Simulation summary

Calculations on an O atom (bonded to 1 In, 1 Ga and 1 Zn; 2.93 Å from the defect) at an O vacancy (charge 0; the missing O was bonded to 2 Ga and 1 Zn; nearest metals Ga at 1.6 Å, Ga at 1.6 Å, Zn at 2.0 Å, Zn at 3.8 Å and In at 3.8 Å) in InGaZnO4 in the amorphous phase with LAK on r2SCAN geometries (remark: such values missed their lab check; a learned potential made the glass) yield a C_Q (e²qQ/h) of ¹⁷O of 5.28 MHz.